When Cd2STe2Zn (Cm) is calculated with GGA-PBE, the formation enthalpy is -0.5 eV atom⁻¹.